DFT results

Calculations on N(O) in HfO₂ (Pca2₁, orthorhombic) (O site surrounded by 4 Hf atoms averaging 2.18 Å away, m_tot(q = +7) = 0 μB, m_tot(q = +6) = 1 μB) with DD-r2SCAN (remark: it has rearranged away from the named sites; a lower electronic state was found; one charge is never the lowest (negative U); an unsure charge correction; the carrier changes its orbital on the way; one vibration describes it poorly; a lower structure may be missing; such barriers missed their lab check, and real ones can be far lower) yield a Marcus barrier for conduction-band electron capture by the +7 charge state of 0.26 eV, a classical barrier to hole trapping by the defect in charge state +6, from configuration-coordinate curves of 0.34 eV and a Marcus barrier height for hole trapping at the defect with charge +6 of 0.24 eV.
Calculations on the reaction Si-C + CH3OH → Si-OCH3 + H-C of one molecule with one Si-C bond in Si₃₂C₁₆O₄₈H₃₂ supercell representing OSG (SiCOH) with one CH₂ bridge per three oxygen bridges (single representative site before gas exposure, Si-C length 1.85 Å, attacked Si coordination 2 O + 2 C, leaving C coordination 2 H + 2 Si, angles at C of 109, 109 and 110 deg to the bond) with r2SCAN+rVV10 (remark: the glass is a bond-switching model) yield an attacked-Si Bader charge of 3.03 e and a net Bader charge on the departing C of -1.49 e.